Task: estimate the r²SCAN result for Ba2PbF8 (Cm).
Answer: electron effective mass at 4° from the c axis 0.77 mₑ, mn* at 4° to the bc-plane normal 1.2 mₑ and electron effective mass along the b axis 2.1 mₑ

Task: estimate the r²SCAN result for CuAgAuGa (F-43m).
Answer: modulus of rigidity (G) 19.8 GPa, Young's modulus E 56.4 GPa, lateral contraction ratio ν 0.43, theoretical density 11.9 g/cm3, incompressibility K 129 GPa and A^U 37

Q: What does r²SCAN give for Sr2AgAu2 (Immm)?
A: The incompressibility is 51 GPa.

Task: estimate the r2SCAN+rVV10 result for LiAg2NpCl8 (P2/m).
Answer: heat of formation -1.5 eV/atom

Q: What does r²SCAN give for CsTl2F7 (No. 65)?
A: The stiffness coefficient c44 is 20.8 GPa, the stiffness coefficient c55 is 12.2 GPa and the stiffness coefficient c66 is 19.5 GPa.

Task: estimate the r²SCAN result for Zr6IrSn2 (No. 189).
Answer: ε2 at 3 eV excluding the intraband (Drude) term 13 and ε2 at 5 eV excluding the intraband (Drude) term 10

Q: What does r²SCAN give for Ba3Sr5Cu6Co2O24 (No. 8)?
A: The mean atomic volume is 12 A^3/atom.

Q: What does r2SCAN+rVV10 give for Sb-121 Moessbauer spectrometry of YZrSb2 (No. 166)?
A: The Sb Mössbauer isomer shift with respect to InSb is 1.57 mm/s, the signed quadrupole coupling constant (QCC) of Sb is 0.42 mm/s, the zz component of the Sb electric-field-gradient tensor in its principal axis system is -0.96 ×10²¹ V/m² and the EFG asymmetry parameter η at the Sb site is 0.00.